Computed values

| compound | symmetry | theory | formation energy [eV/atom] |
|---|---|---|---|
| GaIrTe4 | P2/m, no. 10 | r2SCAN+D4 | -0.26 |
| CsTi4Ru10Al4Sb2 | I4/mmm | r2SCAN | -0.64 |
| SbSe2 | C2/m | r2SCAN+rVV10 | -0.22 |
| BeHgSi2As4 | I-4, no. 82 | r2SCAN+rVV10 | -0.13 |